First-principles data

Task: estimate the DFT (PBE) result for rock-salt ZnO (shear strain of +3% between the [110] and [001] directions).
Answer: static dielectric constant 31
In the lab, unstrained ZnO (wurtzite, P63mc) shows a static permittivity of 8.5 (298 K).